B3BaLiS6 in Cc by r²SCAN → largest shear thickness coupling k2 0.8 %, largest clamped film e31f 0.15 C/m², largest harvesting figure 0.34 GPa